1. Hf₂OSe (space group #194): PBEsol bulk modulus 167 GPa
2. KNaLi₂Be₄SbP₃ (space group #8): r²SCAN bulk modulus 48 GPa
3. RbKNaP (space group #216): MACE-MPA-0 (machine-learned potential) bulk modulus 22 GPa
4. LiBa₂TiO₆ (space group #225): PBEsol bulk modulus 88 GPa
5. TlNaCu₂Se₂ (space group #164): PBEsol bulk modulus 46 GPa
6. RuCu₈ (space group #139): PET-OMat-S (machine-learned potential) bulk modulus 154 GPa
7. CaAl2Te4 (space group Cccm): PBEsol bulk modulus 30 GPa
8. NiWTe (space group #156): rVV10 bulk modulus 86 GPa
9. MgYLa₂O (space group #123): MACE-MPA-0 (machine-learned potential) bulk modulus 54 GPa
10. MgPbAsP (space group I212121): PBEsol bulk modulus 49 GPa
11. K₂NbRuO₆ (space group #225): MACE-MPA-0 (machine-learned potential) bulk modulus 157 GPa
12. LaCu₂Si₃ (space group #191): HSEsol bulk modulus 117 GPa